Crystal, Case, Functional, Remark, Result
amorphous In-Ga-Zn-O (In:Ga:Zn = 3:1:2), "Zn atom (bonded to 4 O at 1.91 to 2.15 Å), pristine structure from quench run 6", r²SCAN with semicore states, such values missed their lab check; a learned potential made the glass, ⁶⁷Zn NMR quadrupolar coupling parameter C_Q -25.3 MHz
amorphous ternary oxide containing indium and zinc in a mole ratio of 1 to 3, "Zn atom (bonded to 4 O; 2.66 Å from the defect) at interstitial H (charge +1; as a hydroxyl; nearest metals Zn at 2.3 Å, In at 2.5 Å, Zn at 2.7 Å, Zn at 2.7 Å and Zn at 2.8 Å)", r2SCAN, "such values missed their lab check; a learned potential made the glass; includes a lasting rearrangement of the glass; the sign means little, as η is near 1", ⁶⁷Zn NMR quadrupolar coupling parameter C_Q -18.5 MHz; electric field gradient asymmetry parameter 0.95